Q: What does PBEsol+D3 give for Sr2AsCl in R-3m ((0001) biaxial strain, ε = +3%)?
A: The volume is 30.0 Å³ per atom.